Simulation summary

Calculations on the (10-10) surface of Al2InN3 in P-3m1 (10.5 Å film) with DFT (PBE) yield a surface formation energy of 2.67 J m-2.

With HSEsol, we obtain for the (11$\bar{2}$0) surface of trigonal In$_{2}$GaAs$_{3}$ in P3m1 (4.2 Å thick film) a calculated minimum direct energy gap of 2.358 eV.

Calculations on a Zn-for-Bi substitution in a sheet of Bi$_{2}$Te$_{3}$ (x_Zn = 25%) with PBEsol+D3(BJ) (remark: doubtful) yield a vacuum work function of 5.50 eV.

Calculations on a Sn-for-Sc substitution in calcite-type ScBO$_{3}$ in R$\bar{3}$c (x_Sn = 25%) with DFT (LDA) yield a M$_{tot}$ per cell of 0.933 Bohr magnetons and a maximum site-projected spin moment of 0.541 Bohr magnetons.

With DFT (PBEsol), we obtain for the neutral Si vacancy (next to 4 Ir, 2 Pt and 2 Si) in orthorhombic IrPtSi$_{2}$ in Pmc2$_{1}$ (32-site supercell, all Δμ = 0 relative to the elemental phases) a defect formation enthalpy ΔH$_{f}$ of 3.33 eV.

Calculations on trigonal MoVSTe$_{3}$ in P3m1 with PBE+D3(BJ) yield a cell length a of 3.414 angstrom and a c-axis lattice parameter of 13.05 angstrom.

With PBE0@PBE, we obtain for monoclinic Y$_{3}$AlO$_{6}$ in Cm a calculated E$_{gap}$ of 6.26 eV.

Calculations on the (11$\bar{2}$0) surface of hexagonal TiS in P$\bar{6}$m2 (6.5 Å thick film) with BLYP yield an ionization potential (IP) of 3.62 eV.

With DFT (PBEsol), we obtain for V2AlGaO6 in R3 a formation energy from the elements of -2.37 eV atom⁻¹.

Calculations on the (100) surface of tetragonal PtCu$_{2}$ in I4/mmm (6.9 Å thick film) with DFT (PBEsol) yield a vacuum work function of 4.70 eV.

Calculations on a C-for-B substitution (site 1 of 2) in orthorhombic ZrAlB$_{4}$ in Pmmm (sublattice concentration 1/16) with DFT (PBE) yield a density of states within about 0.4 eV of the Fermi energy of 0.193 states/eV per atom.

Calculations on CsKRb2I2Br2 in I-4m2 with DFT (PBE) (remark: doubtful) yield a hole effective mass m$_{h}$* harmonically averaged over directions of 1.171 m₀.